DFT results

Within r2SCAN ΔSCF, an In atom (with a share of the trapped electrons; neighbours O at 2.18, 2.18, 2.22, 2.28 and 2.46 Å; nearest metal Zn at 2.89 Å; 3.85 Å from the defect) at interstitial H (charge -1; as a hydroxyl; nearest metals Ga at 2.3 Å, Zn at 2.4 Å, Zn at 2.7 Å, Ga at 2.8 Å and In at 2.9 Å) in amorphous InGaZnO4 of low density (5.53 g/cm³) (remark: not checked against measurements; a learned potential made the glass; metals trap two of the electrons, and in HSE06 such forms are almost never as stable as charge +1; without the cell's charged background, about 0.2 eV higher per unit of positive charge) is found to have a core-level In 3d binding-energy shift (relative to its element's mean in the defect-free film) of -0.19 eV.
Within r2SCAN ΔSCF, Sn on In's site next to interstitial O in bixbyite In2O3 (space group Ia-3) (charge -1, on the In site with 6 O at 2.13 to 2.23 Å, atom: In with 7 O at 2.15 to 2.52 Å, 2.2 Å from the defect) (remark: such values missed their lab check, which had only other elements) is found to have a core-level In 3d binding-energy shift (relative to the same site in the perfect crystal) of -0.57 eV, a core-level In 3d binding-energy shift (relative to the mean over In's sites in the perfect crystal) of -0.56 eV, an initial-state part of the In 3d shift (relative to the same site in the perfect crystal) of -0.57 eV and a final-state (screening) part of the In 3d shift (relative to the same site in the perfect crystal) of 0.00 eV.